First-principles data

Im-3m Ra(110) on Cmc21 Si2N2O(110) by r2SCAN+rVV10 (remark: this method failed a lab check: work of separation) → W_sep 2.20 J m-2
Fm-3m Cu(111) on Pnma LaAsTe(101) by r2SCAN+rVV10 (remark: this method failed a lab check: work of separation) → W_sep 1.15 J m-2
P-6m2 MoP(0001) on Fm-3m Co(111), fit 2 by r2SCAN+rVV10 → W_sep 5.01 J m-2, minimum interfacial distance 2.43 angstrom, work function difference (MoP minus Co) -0.996 eV
trigonal CaMg₂Bi₂(0001)/monoclinic As₂Te₃(001) by r2SCAN+rVV10 → W_sep 0.498 J m-2, minimum interfacial distance 2.68 angstrom, dipole-induced potential shift at the interface -0.520 eV
hexagonal Mg(101̄0)/orthorhombic Si₂N₂O(110) by r2SCAN+rVV10 (remark: this method failed a lab check: work of separation) → W_sep 1.79 J m-2
Td-TaIrTe₄(001)/tetragonal CuAl₂(101) by r2SCAN+rVV10 → W_sep 0.691 J m-2, minimum interfacial distance 2.60 angstrom, work function difference (TaIrTe₄ minus CuAl₂) -0.285 eV
bcc Ta(110)/hexagonal TaSi₂(101̄0) by r2SCAN+rVV10 → W_sep 4.89 J m-2, minimum interfacial distance 2.49 angstrom, work function difference (Ta minus TaSi₂) 0.486 eV
hexagonal Zr(0001)/tetragonal SnO(001) by r2SCAN+rVV10 (remark: this method failed a lab check: work of separation) → W_sep 1.57 J m-2
cubic NaBr(100)/cubic BaSnO₃(100) by r2SCAN+rVV10 → W_sep 1.15 J m-2, minimum interfacial distance 2.66 angstrom, dipole-induced potential shift at the interface 0.666 eV
P-3m1 SnS2(0001) on Fdd2 PdF4(110) by r2SCAN+rVV10 → W_sep 0.295 J m-2, minimum interfacial distance 2.69 angstrom, dipole-induced potential shift at the interface -2.15 eV
tetragonal AgAuF₄(112)/tetragonal BaCu₂O₂(112) by r2SCAN+rVV10 → W_sep 2.32 J m-2, minimum interfacial distance 1.81 angstrom, dipole-induced potential shift at the interface 1.54 eV
trigonal AgScSe₂(101̄2)/rhombohedral LaCuO₂(112̄0), fit 2 by r2SCAN+rVV10 → W_sep 0.971 J m-2, minimum interfacial distance 1.99 angstrom, dipole-induced potential shift at the interface 2.42 eV
hexagonal TaS₂(0001)/hexagonal WS₂(0001) by r2SCAN+rVV10 (remark: this method failed a lab check: work of separation) → W_sep 0.421 J m-2
orthorhombic AlTaO₄(001)/hexagonal MgTe(101̄0) by r2SCAN+rVV10 → W_sep 0.544 J m-2, minimum interfacial distance 1.99 angstrom, dipole-induced potential shift at the interface -0.977 eV
tetragonal WO₃(001)/tetragonal HfO₂(001) by r2SCAN+rVV10 → W_sep 0.637 J m-2, minimum interfacial distance 2.45 angstrom, dipole-induced potential shift at the interface -1.21 eV
tetragonal BaSrTi₂O₆(100) [perovskite (110)]/cubic antiperovskite Ca₃PN(110) by r2SCAN+rVV10 → W_sep 0.907 J m-2, minimum interfacial distance 2.25 angstrom, dipole-induced potential shift at the interface 1.31 eV
cubic TiN(100)/trirutile MgSb₂O₆(001) by r2SCAN+rVV10 (remark: this method failed a lab check: work of separation) → W_sep 3.44 J m-2
cubic TbHg(100)/CsCl-type HoHg(100), fit 4 by r2SCAN+rVV10 → W_sep 3.02 J m-2, minimum interfacial distance 3.18 angstrom, work function difference (TbHg minus HoHg) 0.995 eV
antifluorite Be₂C(111)/cubic GaAs(111)A, fit 2 by r2SCAN+rVV10 → W_sep 0.614 J m-2, minimum interfacial distance 2.48 angstrom, dipole-induced potential shift at the interface -0.861 eV
CsCl-type TlCl(110)/zircon-type HfSiO₄(101) by r2SCAN+rVV10 → W_sep 1.20 J m-2, minimum interfacial distance 2.48 angstrom, dipole-induced potential shift at the interface 0.0343 eV
cubic Ba₂MgWO₆(100)/cubic Si(100) by r2SCAN+rVV10 → W_sep 1.72 J m-2, minimum interfacial distance 1.69 angstrom, dipole-induced potential shift at the interface -3.83 eV
c-BN(110)/hexagonal MoTe₂(0001) by r2SCAN+rVV10 → W_sep 0.329 J m-2, minimum interfacial distance 3.46 angstrom, dipole-induced potential shift at the interface -0.0610 eV
cubic Ir(111)/rhombohedral Al₂O₃(0001) by r2SCAN+rVV10 (remark: this method failed a lab check: work of separation) → W_sep 1.85 J m-2
LiCl(110) with an Os(0001) overlayer by r2SCAN+rVV10 (remark: this method failed a lab check: a work of adhesion's change between two substrates) → W_sep 0.640 J m-2, W_adh (upper limit 2 × metal surface energy) 0.636 J m-2, contact angle 146 degrees
rhombohedral KPrTe₂(0001)/trigonal HfS₂(0001) by r2SCAN+rVV10 → W_sep 0.301 J m-2, minimum interfacial distance 3.10 angstrom, dipole-induced potential shift at the interface -2.57 eV
hexagonal Tm(0001)/cubic NiAl(111) by r2SCAN+rVV10 → W_sep 3.79 J m-2, minimum interfacial distance 2.46 angstrom, work function difference (Tm minus NiAl) -0.941 eV
cubic CsBr(110)/trigonal TiS₂(0001) by r2SCAN+rVV10 → W_sep 0.283 J m-2, minimum interfacial distance 3.60 angstrom, dipole-induced potential shift at the interface -0.551 eV
tetragonal TaMoN(001)/orthorhombic Cu₃Ge(001) by r2SCAN+rVV10 → W_sep 1.60 J m-2, minimum interfacial distance 2.20 angstrom, work function difference (TaMoN minus Cu₃Ge) -1.95 eV
P-3m1 TiTe2(0001) on Fm-3m Mg2Ge(111) by r2SCAN+rVV10 (remark: this method failed a lab check: work of separation) → W_sep 0.661 J m-2
hcp Lu(0001)/cubic Mo₃Si(111) by r2SCAN+rVV10 → W_sep 4.12 J m-2, minimum interfacial distance 2.70 angstrom, work function difference (Lu minus Mo₃Si) -0.731 eV
trigonal MgI₂(0001)/cubic PbS(111) by r2SCAN+rVV10 → W_sep 0.194 J m-2, minimum interfacial distance 3.90 angstrom, dipole-induced potential shift at the interface -0.234 eV
C2/m Nb6C5(110) on Pmn21 Ag3PSe4(010) by r2SCAN+rVV10 (remark: this method failed a lab check: work of separation) → W_sep 2.26 J m-2